At the r2SCAN+rVV10 level, the reaction SiMe2(NMe2)2 → SiMe2(NMe2)* + NMe2* (SiMe2(NMe2)2 = bis(dimethylamino)dimethylsilane) on amorphous TiO2 with 4.1 OH per nm² (1.46 nm² cell) (remark: one patch of a glass that a learned potential made) shows a partial charge of the reacting Ti atom at the transition state from Bader analysis of 2.34 e, a partial charge of the reacting O atom at the transition state from Bader analysis of -1.38 e, a partial charge of the reacting Si atom at the transition state from Bader analysis of 3.00 e and a partial charge of the reacting N atom at the transition state from Bader analysis of -1.20 e.
According to HSE06, wurtzite GaN with 16.7% Nd on the cation sublattice (no applied stress, one SQS realization with cell contents Ga$_{40}$Nd$_{8}$N$_{48}$) (remark: the same calculation in r2SCAN+rVV10 missed its lab check) has an ε$_{∞}$ perpendicular to c of 5.64 and an electronic dielectric constant along [0001] of 5.72.
According to RPBE on rescaled r2SCAN geometries, a substrate-free layer, 3.02 nm thick, parallel to the (111) plane of wolfram [Im$\bar{3}$m] (number of atomic layers N = 33) has a Fermi-level DOS per atom of 0.448 states/(eV atom).
According to r2SCAN, Na on Ge's site in GeSi3 [P-4m2] (an ordered alloy) (remark: this charge state isn't settled) has a r$_{min}$(Na–Si), charge state q = -1 of 2.73 Å, a displacement of Na from the lattice site in charge state -1 of 1.02 Å, a r$_{min}$(Na–Si), charge state q = -2 of 2.73 Å and a displacement of Na from the lattice site in charge state -2 of 1.02 Å.
At the transition-state theory on r2SCAN+rVV10 level, the reaction C5HF6O2* + H2 → Hhfac + H* at a full inhibitor layer of hexafluoroacetylacetone (enol) (bound by Hhfac → C5HO2F6* + ½ H2; 2.5 per nm²) on bare Ru(0001) (1.57 nm² cell, gas at 10 Pa) (remark: this method missed its lab check on layers' densities and losses; the adsorbed molecule has a nearly broken bond; with estimated vibrations) shows a log10 of the attempt frequency for reaction from the adsorbed state in s⁻¹ at 250 °C of 12.9 and a log10 of the rate constant from the adsorbed state in s⁻¹ at 250 °C of 8.6.
According to PW6B95-D3(BJ)//ωB97X-D3(BJ), the reactant complex (RC) for the ligand-exchange reaction InCl$_{3}$ + AlH(CH$_{3}$)$_{2}$ → InHCl$_{2}$ + Al(CH$_{3}$)$_{2}$Cl in the gas phase (spin-zero state) (remark: not checked against measurements) has a relative enthalpy at 298 K (vs. separated reactants) of -102.1 kJ/mol.
According to r2SCAN, migration of the Ta interstitial in germanium (path: the lowest for long-range travel, charge +1) (remark: this method missed its lab check) has an activation energy for migration under hydrostatic strain, volume change -1.5% of 1.176 eV, an activation energy for migration under hydrostatic strain, volume change +1.5% of 0.959 eV, a migration energy at -2% biaxial strain in the (001) plane for the most favorable orientation of 1.214 eV, a migration energy at +2% biaxial strain in the (001) plane for the most favorable orientation of 0.837 eV, a lowest migration barrier over all orientations with uniaxial stress along [110] giving -1% strain of 1.086 eV and a lowest migration barrier over all orientations with uniaxial stress along [110] giving +1% strain of 0.965 eV.
According to HSE06-D3(BJ)//r2SCAN+rVV10, the reaction Hf(HCOO)* + 3 F* → Hf vacancy + HfF3(HCOO)(g) at a top Hf atom (originally bonded to 6 F) on HfF$_{4}$ (amorphous) (1.39 nm² slab cell) (remark: not checked against measurements; one site of one small amorphous model) has an etch product desorption energy of 3.25 eV.
At the r2SCAN level, interstitial He at the (111) extrinsic stacking fault in carborundum [F$\bar{4}$3m] (net charge 0 e) (remark: not checked against measurements) shows an energy of segregation to the preferred site within or next to the fault (negative when segregation is favored) of -0.569 eV.
According to LAK on r2SCAN geometries, a Ga atom (neighbours O at 1.82, 1.84, 1.84 and 1.87 Å; nearest metal Ga at 3.06 Å; 4.54 Å from the defect) at an O vacancy (charge +1; the missing O was bonded to 3 Ga; nearest metals Ga at 1.7 Å, Ga at 2.5 Å, Ga at 2.6 Å, Ga at 3.6 Å and Ga at 3.6 Å) in amorphous Ga2O3 (remark: a learned potential made the glass; this form is never the stable one in HSE06) has a local s spin magnetization inside the PAW sphere of 0.002 electrons, a spin-up minus spin-down p occupancy of the atom's PAW sphere of 0.002 electrons and a d-projected spin population within the atomic PAW sphere of 0.001 electrons.
At the B3LYP-D4/C-PCM level, the fifth transition state in the aqueous cleavage of the Si-N bond of Si(NH2)2(OH)-NHSiH3 (a cluster model of silicon nitride) by HF2⁻ with NH4⁺ (3 further explicit waters, etchant at 1 mol/L, its parts already together, associative path; at this point: H transfer) shows a Si-N bond distance (bond to the leaving group) of 1.964 Å and an imaginary frequency magnitude of 840 1/cm.
At the r2SCAN+rVV10 on rev-vdW-DF2 geometries level, an ordered monolayer of the silanetriol C11H24O3Si (O-H* + R-Si(OH)3 → O-Si(OH)2R* + H2O, R = undec-10-enyl) on α-cristobalite SiO2(101) with 4.9 single silanols per nm² (remark: this kind of calculation missed its lab check; the silanes aren't cross-linked) shows a grafting density that minimizes the energy per molecule (candidates 2.45 and 4.9) of 2.45 molecules/nm².
At the PBEsol level, Ir4/Ag(111) (lowest total energy among the structures sampled, no cluster-surface reaction) (remark: the same calculation in r2SCAN+rVV10 missed its lab check) shows an energy per atom to break the cluster up completely into isolated adatoms on the surface of 1.96 eV, an energy to remove one atom from the cluster as an isolated adatom of 3.15 eV, an excess energy per atom relative to the bulk metal of 2.55 eV, a per-atom atomization energy of the supported cluster, to free atoms and the bare surface of 5.83 eV and a fragmentation energy into adsorbed clusters of 2 and 2 atoms of 3.48 eV.
At the r2SCAN+rVV10 level, $\mathrm{W_{i}}$ in romarchite (tin(II) oxide) shows a r$_{min}$(W–O), charge state q = +1 of 1.96 Å and a r$_{min}$(W–O), charge state q = 0 of 1.98 Å.
At the ωB97X-D3(BJ) level, gaseous SnMe3(OH)⁺ (doublet, cation of: hydroxotrimethyltin) shows a highest Hirshfeld spin population among the methyl ligands of 0.72 and a Hirshfeld spin population of the OH ligand of 0.07.
At the r2SCAN+rVV10 level, the reaction Si-O + H2 → Si-H + H-O of one molecule with one Si-O bond in F-doped silicon oxide (SiOF) with 7 at.% F (amorphous Si$_{36}$F$_{8}$O$_{68}$ model) (at one 1.63 Å bond picked for a low product, with the attacked Si bonded to 4 O, and the leaving O to 2 Si at an angle of 123° to the bond, in the product) (remark: the glass is a bond-switching model) shows a Bader charge on Si at the site of attack of 3.12 e, a Bader charge q(O) of the leaving atom of -1.48 e, a net Bader charge on the reacting molecule's attacking H of -0.64 e and an atoms-in-molecules (AIM) net charge of the transferred hydrogen of 0.66 e.